Computed values

* In-Zn-O in the amorphous phase (In:Zn at. ratio 2:1), In atom (bonded to 6 O; 3.45 Å from the defect) at an O vacancy holding two H (charge 0; as two H on metals; the missing O was bonded to 1 In and 2 Zn; nearest metals Zn at 2.0 Å, In at 2.1 Å, Zn at 2.3 Å, In at 3.4 Å and In at 3.4 Å): DFT (r2SCAN) (remark: such values missed their lab check, which had only other elements; a learned potential made the glass) C_Q(¹¹⁵In) -196 MHz, quadrupole asymmetry parameter η 0.80
* amorphous In-Zn oxide (In:Zn = 5:1), In atom (bonded to 6 O and 1 H; to 6 O without the defect; 2.14 Å from the defect) at interstitial H (charge -1; as H on metal; nearest metals In at 1.8 Å, In at 1.9 Å, In at 2.1 Å, Zn at 3.1 Å and In at 3.4 Å): HSE06 on r2SCAN geometries (remark: such values missed their lab check, which had only other elements; a learned potential made the glass; the structure isn't a minimum in HSE06; usually not the lowest form at this charge) C_Q(¹¹⁵In) 178 MHz